Calculated properties

Q: What does DFT (r2SCAN) give for SrCa2Cu6 in P6/mmm, #191?
A: The Sr 4d projected DOS at the Fermi level (states/eV per Sr atom) is 0.45, the Ca 3d projected DOS at the Fermi level (states/eV per Ca atom) is 0.33 and the Cu 3d projected DOS at the Fermi level (states/eV per Cu atom) is 0.062.

Task: estimate the DFT (r2SCAN) result for Co3RuGa4 in Pmmm, #47.
Answer: Co 3d projected DOS at the Fermi level (states/eV per Co atom) 0.39, Ru 4d projected DOS at the Fermi level (states/eV per Ru atom) 0.34, Ga 4s projected DOS at the Fermi level (states/eV per Ga atom) 0.007 and Ga 4p projected DOS at the Fermi level (states/eV per Ga atom) 0.087

Q: What does DFT (r2SCAN) give for Y11Rh4In9 in Cmmm, #65?
A: The Y 4d projected DOS at the Fermi level (states/eV per Y atom) is 0.65, the Rh 4d projected DOS at the Fermi level (states/eV per Rh atom) is 0.26, the In 5s projected DOS at the Fermi level (states/eV per In atom) is 0.022 and the In 5p projected DOS at the Fermi level (states/eV per In atom) is 0.31.

Q: What does DFT (r2SCAN) give for ZrRh2In2 in P-3m1, #164?
A: The Zr 4d projected DOS at the Fermi level (states/eV per Zr atom) is 0.74, the Rh 4d projected DOS at the Fermi level (states/eV per Rh atom) is 0.52, the In 5s projected DOS at the Fermi level (states/eV per In atom) is 0.070 and the In 5p projected DOS at the Fermi level (states/eV per In atom) is 0.54.

Task: estimate the DFT (r2SCAN) result for LaY2Mg6 in P6/mmm.
Answer: La 5d projected DOS at the Fermi level (states/eV per La atom) 1.17, La 4f projected DOS at the Fermi level (states/eV per La atom) 0.11 and Y 4d projected DOS at the Fermi level (states/eV per Y atom) 1.40

Q: What does DFT (r2SCAN) give for Pd5Pt4 in I4/mmm, #139?
A: The Pd 4d projected DOS at the Fermi level (states/eV per Pd atom) is 1.39 and the Pt 5d projected DOS at the Fermi level (states/eV per Pt atom) is 1.23.

Q: What does DFT (r2SCAN) give for Ca2NiCu in Amm2, #38?
A: The Ca 3d projected DOS at the Fermi level (states/eV per Ca atom) is 0.25, the Ni 3d projected DOS at the Fermi level (states/eV per Ni atom) is 0.38 and the Cu 3d projected DOS at the Fermi level (states/eV per Cu atom) is 0.065.

Q: What does DFT (r2SCAN) give for ordered Zr1.5Ti0.5Rh in P4mm, #99?
A: The Zr 4d projected DOS at the Fermi level (states/eV per Zr atom) is 0.55, the Ti 3d projected DOS at the Fermi level (states/eV per Ti atom) is 0.74 and the Rh 4d projected DOS at the Fermi level (states/eV per Rh atom) is 0.55.

Q: What does DFT (r2SCAN) give for Sc2HfFe in Pnma, #62?
A: The Sc 3d projected DOS at the Fermi level (states/eV per Sc atom) is 0.57, the Hf 5d projected DOS at the Fermi level (states/eV per Hf atom) is 0.82 and the Fe 3d projected DOS at the Fermi level (states/eV per Fe atom) is 0.56.

Q: What does DFT (r2SCAN) give for Y2RuAu in P4/mmm?
A: The Y 4d projected DOS at the Fermi level (states/eV per Y atom) is 0.49, the Ru 4d projected DOS at the Fermi level (states/eV per Ru atom) is 0.46 and the Au 5d projected DOS at the Fermi level (states/eV per Au atom) is 0.075.

Task: estimate the DFT (r2SCAN) result for Pd6Au2BP in R-3, #148.
Answer: Pd 4d projected DOS at the Fermi level (states/eV per Pd atom) 0.24, Au 5d projected DOS at the Fermi level (states/eV per Au atom) 0.084, B 2p projected DOS at the Fermi level (states/eV per B atom) 0.21 and P 3p projected DOS at the Fermi level (states/eV per P atom) 0.41

Q: What does DFT (r2SCAN) give for Ti2AuZn in P4/mmm, #123?
A: The Ti 3d projected DOS at the Fermi level (states/eV per Ti atom) is 0.90, the Au 5d projected DOS at the Fermi level (states/eV per Au atom) is 0.11 and the Zn 3d projected DOS at the Fermi level (states/eV per Zn atom) is 0.016.

Task: estimate the DFT (r2SCAN) result for Yb4O4Se3 in C2/m.
Answer: Yb 5d projected DOS at the Fermi level (states/eV per Yb atom) 0.047, Yb 4f projected DOS at the Fermi level (states/eV per Yb atom) 2.69, O 2p projected DOS at the Fermi level (states/eV per O atom) 0.099 and Se 4p projected DOS at the Fermi level (states/eV per Se atom) 0.41

Q: What does DFT (r2SCAN) give for Sc5Mg5Ag2 in C2/m, #12?
A: The Sc 3d projected DOS at the Fermi level (states/eV per Sc atom) is 1.50 and the Ag 4d projected DOS at the Fermi level (states/eV per Ag atom) is 0.052.

Q: What does DFT (r2SCAN) give for BaPdCuP2 in I-4m2, #119?
A: The Ba 5d projected DOS at the Fermi level (states/eV per Ba atom) is 0.17, the Pd 4d projected DOS at the Fermi level (states/eV per Pd atom) is 0.28, the Cu 3d projected DOS at the Fermi level (states/eV per Cu atom) is 0.12 and the P 3p projected DOS at the Fermi level (states/eV per P atom) is 0.32.

Task: estimate the DFT (r2SCAN) result for Ag3In5 in P63/mcm.
Answer: Ag 4d projected DOS at the Fermi level (states/eV per Ag atom) 0.042, In 5s projected DOS at the Fermi level (states/eV per In atom) 0.12 and In 5p projected DOS at the Fermi level (states/eV per In atom) 0.28

Task: estimate the DFT (r2SCAN) result for Y4PdCu3 in Pmm2, #25.
Answer: Y 4d projected DOS at the Fermi level (states/eV per Y atom) 0.98, Pd 4d projected DOS at the Fermi level (states/eV per Pd atom) 0.088 and Cu 3d projected DOS at the Fermi level (states/eV per Cu atom) 0.066

Q: What does DFT (r2SCAN) give for ordered ScHf0.5Ti1.5N3 in C2/m, #12?
A: The Sc 3d projected DOS at the Fermi level (states/eV per Sc atom) is 0.23, the Hf 5d projected DOS at the Fermi level (states/eV per Hf atom) is 0.29, the Ti 3d projected DOS at the Fermi level (states/eV per Ti atom) is 0.92 and the N 2p projected DOS at the Fermi level (states/eV per N atom) is 0.089.

Task: estimate the DFT (r2SCAN) result for Nb5H4 in I4/m, #87.
Answer: Nb 4d projected DOS at the Fermi level (states/eV per Nb atom) 0.32 and H 1s projected DOS at the Fermi level (states/eV per H atom) 0.011

Q: What does DFT (r2SCAN) give for Y2FeGe2 in C2/m?
A: The Y 4d projected DOS at the Fermi level (states/eV per Y atom) is 0.58, the Fe 3d projected DOS at the Fermi level (states/eV per Fe atom) is 0.79, the Ge 4s projected DOS at the Fermi level (states/eV per Ge atom) is 0.012 and the Ge 4p projected DOS at the Fermi level (states/eV per Ge atom) is 0.14.

Q: What does DFT (r2SCAN) give for YPt2Al3 in C2/m, #12?
A: The Y 4d projected DOS at the Fermi level (states/eV per Y atom) is 0.69, the Pt 5d projected DOS at the Fermi level (states/eV per Pt atom) is 0.20 and the Al 3p projected DOS at the Fermi level (states/eV per Al atom) is 0.35.

Task: estimate the DFT (r2SCAN) result for YRhIrGe2 in I-4m2, #119.
Answer: Y 4d projected DOS at the Fermi level (states/eV per Y atom) 0.61, Rh 4d projected DOS at the Fermi level (states/eV per Rh atom) 0.36, Ir 5d projected DOS at the Fermi level (states/eV per Ir atom) 0.37, Ge 4s projected DOS at the Fermi level (states/eV per Ge atom) 0.024 and Ge 4p projected DOS at the Fermi level (states/eV per Ge atom) 0.20

Q: What does DFT (r2SCAN) give for Pd5Si in Cmcm?
A: The Pd 4d projected DOS at the Fermi level (states/eV per Pd atom) is 0.55 and the Si 3p projected DOS at the Fermi level (states/eV per Si atom) is 0.24.

Q: What does r2SCAN+rVV10 give for InSb2Se in Cm, #8?
A: The In 5s projected DOS at the Fermi level (states/eV per In atom) is 0.18, the In 5p projected DOS at the Fermi level (states/eV per In atom) is 0.13, the Sb 5s projected DOS at the Fermi level (states/eV per Sb atom) is 0.029, the Sb 5p projected DOS at the Fermi level (states/eV per Sb atom) is 0.19 and the Se 4p projected DOS at the Fermi level (states/eV per Se atom) is 0.17.

Task: estimate the DFT (r2SCAN) result for Ti4VIr3 in Pmmm, #47.
Answer: Ti 3d projected DOS at the Fermi level (states/eV per Ti atom) 0.47, V 3d projected DOS at the Fermi level (states/eV per V atom) 0.69 and Ir 5d projected DOS at the Fermi level (states/eV per Ir atom) 0.40

Task: estimate the DFT (r2SCAN) result for TiNi12Si3 in P4/mmm, #123.
Answer: Ti 3d projected DOS at the Fermi level (states/eV per Ti atom) 0.13, Ni 3d projected DOS at the Fermi level (states/eV per Ni atom) 0.54 and Si 3p projected DOS at the Fermi level (states/eV per Si atom) 0.11

Q: What does DFT (r2SCAN) give for Sc6MnCo2 in Immm, #71?
A: The Sc 3d projected DOS at the Fermi level (states/eV per Sc atom) is 0.82, the Mn 3d projected DOS at the Fermi level (states/eV per Mn atom) is 0.41 and the Co 3d projected DOS at the Fermi level (states/eV per Co atom) is 0.55.

Task: estimate the DFT (r2SCAN) result for Y4Au3Zn in Pmm2, #25.
Answer: Y 4d projected DOS at the Fermi level (states/eV per Y atom) 1.11, Au 5d projected DOS at the Fermi level (states/eV per Au atom) 0.049 and Zn 3d projected DOS at the Fermi level (states/eV per Zn atom) 0.011

Q: What does DFT (r2SCAN) give for Y5Rh3 in P4/ncc, #130?
A: The Y 4d projected DOS at the Fermi level (states/eV per Y atom) is 0.74 and the Rh 4d projected DOS at the Fermi level (states/eV per Rh atom) is 0.22.

Q: What does r2SCAN+rVV10 give for Y2MgBi in P4/mmm, #123?
A: The Y 4d projected DOS at the Fermi level (states/eV per Y atom) is 0.23, the Bi 6s projected DOS at the Fermi level (states/eV per Bi atom) is 0.017 and the Bi 6p projected DOS at the Fermi level (states/eV per Bi atom) is 0.017.

Q: What does DFT (r2SCAN) give for Co4As3S5 in R3, #146?
A: The Co 3d projected DOS at the Fermi level (states/eV per Co atom) is 0.50, the As 4s projected DOS at the Fermi level (states/eV per As atom) is 0.044, the As 4p projected DOS at the Fermi level (states/eV per As atom) is 0.080 and the S 3p projected DOS at the Fermi level (states/eV per S atom) is 0.15.

Q: What does r2SCAN+rVV10 give for Tl3Cr2SbSe6 in C2/m, #12?
A: The Tl 6s projected DOS at the Fermi level (states/eV per Tl atom) is 0.006, the Tl 6p projected DOS at the Fermi level (states/eV per Tl atom) is 0.076, the Cr 3d projected DOS at the Fermi level (states/eV per Cr atom) is 0.17, the Sb 5s projected DOS at the Fermi level (states/eV per Sb atom) is 0.032, the Sb 5p projected DOS at the Fermi level (states/eV per Sb atom) is 0.010 and the Se 4p projected DOS at the Fermi level (states/eV per Se atom) is 0.040.